compound & space group & case & theory & E$_{vac}$ − E$_{F}$ [eV] \\
\hline
Pt$_{5}$Cr & - & (010) slab, thickness ~12 Å, Ir replacing the outermost Pt atoms & DFT (PBEsol) & 5.50 \\
Pd2Ga2Al & P-3m1 & (11-20) surface, 8.4 Å film & hybrid DFT (HSE06) & 4.69 \\
MnB & Cmcm & (001) surface, 17.6 Å film & DFT-LDA & 4.44 \\
tetragonal Ti$_{3}$CN$_{2}$ & P4/nmm & (1 0 0) face, slab thickness = 4.5 Å & DFT (r2SCAN) & 3.46 \\